{"formula": "Sn3Ge5Se5Te3", "sg": "No. 8", "case": "neutral selenium vacancy (site 4 of 4), calculated in a cell of 32 atoms", "xc": "r2SCAN", "calculated max. energy gap near EF [eV]": 0.521, "calculated energy gap between occupied and unoccupied states [eV]": 0.521}
{"formula": "Mo4SSe5Te2", "sg": "No. 1", "xc": "LDA", "calculated max. energy gap near EF [eV]": 0.577, "calculated energy gap between occupied and unoccupied states [eV]": 0.577}
{"formula": "cubic perovskite strontium titanium oxide", "case": "lutetium-on-strontium substitution, 1 out of 8", "xc": "HSE06", "calculated max. energy gap near EF [eV]": 3.448, "calculated energy gap between occupied and unoccupied states [eV]": 0.000, "expt.": "undoped SrTiO3 (cubic perovskite, Pm-3m): band gap = 3.1 eV"}
{"formula": "Cd6SSe4Te", "sg": "No. 1", "case": "aluminum-on-cadmium substitution (next to 1 S, 2 Se and 1 Te), 1 out of 18", "xc": "HSE06", "calculated max. energy gap near EF [eV]": 1.415, "calculated energy gap between occupied and unoccupied states [eV]": 0.000}